- tetragonal ordered Mg₀.₇₅Cd₀.₂₅Te in P4̄m2, #115, temperature: 600, bands: hse06, carriers: electrons, doping: 19: phonons at Γ and the response to a field (r²SCAN+rVV10) static permittivity, as AMSET was given it 7.9, polar phonon's effective energy 29 meV
- tetragonal Ti₃Cu₂ in P4/nmm, #129: r²SCAN shear modulus 57 GPa, Young's modulus 151 GPa
- trigonal Tl₆TeS₂ in P31m, #157: vdW-DF-cx volume 30.2 Å³ per atom
- orthorhombic Mg₂ZnTe₂S in Cmc2₁, #36: Boltzmann equation in r²SCAN share of the lattice thermal conductivity that is tunnelling between modes at 300 K by the Boltzmann equation in r2SCAN 1.23 %, ratio of the lattice thermal conductivity in r2SCAN at 300 K in the best direction to that in the worst 1.13, lattice thermal conductivity in r2SCAN at 300 K in the worst direction 6.38 W/(m K), mean width of the phonons, as a share of their frequency, in r2SCAN at 300 K 1.3 %, mean lattice thermal conductivity at 300 K by the Boltzmann equation in r2SCAN 6.88 W/(m K)
- hexagonal Zr₅Sn₃Si(0001) surface in P6₃/mcm, #193: r²SCAN+rVV10 surface energy 1.94 J/m²
- tetragonal FePd₄(001) surface in I4/m, #87: r²SCAN work function 4.72 eV
- In2Zr3Te6 in C2/m: r²SCAN (remark: without scattering by electrons; metallic, and in good metals electrons carry most of the heat; the lattice part leaves out scattering by electrons, so may be too high) lattice thermal conductivity along a at 300 K by the Boltzmann equation in r2SCAN 0.83 W/(m K), lattice thermal conductivity along b at 300 K by the Boltzmann equation in r2SCAN 0.73 W/(m K), lattice thermal conductivity along c at 300 K by the Boltzmann equation in r2SCAN 0.44 W/(m K), mean lattice thermal conductivity with one isotope of each element at 300 K by the Boltzmann equation in r2SCAN 0.65 W/(m K), lattice thermal conductivity in r2SCAN at 300 K in the best direction 0.827 W/(m K)
- orthorhombic Ho₃OsO₇ in C222₁, #20: HSE free path beyond which half of the heat is carried at 300 K by the Boltzmann equation in HSE06 27.9 nm, share of the heat-carrying phonons' scattering that is by four-phonon collisions at 300 K by the Boltzmann equation in HSE06 22.6 %
- Ti2CuSb3 in P-4m2: r²SCAN+rVV10, from the optical spectrum plasma energy of the free electrons 3.62 eV
- monoclinic LiBiSi₂O₆(110) surface in C2/c, #15: r²SCAN surface energy 0.56 J/m²
- Y4CuS3 in Pm-3m: HSE density 4.95 g/cm³, energy above competing phases 61 meV/atom
- monoclinic HfSe₃ (hafnium triselenide) in P2₁/m, #11: r²SCAN+rVV10 lattice thermal conductivity in its best direction at 300 K by the Boltzmann equation in r2SCAN 8.01 W/(m K)